Simulation summary

With r2SCAN+U, we obtain for SrMn(CO3)2 [P21/m] a magnetization M of 0.00 μ_B/atom.

With r2SCAN+rVV10, we obtain for Te₂S₅ [C2, monoclinic] a magnetization M of 0.00 μ_B/atom.

With r²SCAN, we obtain for GdNbSiN₄ [Cc, monoclinic] a largest atomic magnetic moment of 6.86 Bohr magnetons, a Js of 0.00 T and an energy change from FM to the most stable non-FM ordering of -2 meV per magnetic atom.

Calculations on MoSe₃ [P6̄2m, hexagonal] with r2SCAN+rVV10 yield a magnetization M of 0.00 μ_B/atom.

Calculations on fluorite-type NiSi₂ with r²SCAN yield an occupied Ni d-band center of -4.00 eV.

With r2SCAN+rVV10, we obtain for CoMn₂S₃ [Cc, monoclinic] a mean atomic volume of 19.9 Å³ per atom.

Calculations on NaSbF₆ [R3̄, rhombohedral] with diffusion Monte Carlo on cohesion (with LDA's fixed nodes) yield a diffusion Monte Carlo cohesive energy of 3.95 eV atom⁻¹.

Calculations on the (1 1 1) surface of ZrRh₄Ir [P4/mmm, tetragonal] with r²SCAN yield a surface energy of 2.53 J m⁻².